Computed values

Formula  System  Theory  Remark  Nearest-neighbor distance from the molecule's Hf to inhibitor H [Å]  Vertical position of the precursor's Hf atom relative to the topmost non-hydrogen atom of the unperturbed layer, positive above [Å]  sum of the Bader net atomic charges over the adsorbed molecule [e]
hydroxylated wurtzite ZnO(0001), with 5.6 bridging OH per nm²  HfCl4 adsorbed on a full inhibitor layer of butanethiol (bound by BuSH + OH* → C4H9S* + H2O; 5.5 per nm²), 1.44 nm² cell  r²SCAN+rVV10  the polar slab has an unscreened field  2.90  3.1  0.00